First-principles data

| Formula | Symmetry | Case | Method | Remark | Principal ⁹¹Zr hyperfine value (smallest in size) [MHz] | Principal ⁹¹Zr hyperfine value (middle in size) [MHz] | Principal ⁹¹Zr hyperfine value (largest in size) [MHz] |
|---|---|---|---|---|---|---|---|
| monoclinic ZrO₂ | P2₁/c | Ga substitutional on Zr adjacent to a Cl substitutional on O (Ga_{Zr}–Cl_{O}), charge -1, spin 1/2, on the O site with 3 Zr at a mean 2.09 Å, about C1 symmetry, nucleus: Zr with 7 O at 2.07 to 2.27 Å, 3.18 Å from the atom with the most spin | HSE06 hybrid DFT | hardly checked against measurements for such a metal; this charge is never the stable one; much of the isotropic part may be the PAW potential's error; the isotropic part is numerically unsure by about 3 MHz; the orbital term is left out, and may be large; the isotropic part lacks core polarization | 17.2 | 34.8 | 41.0 |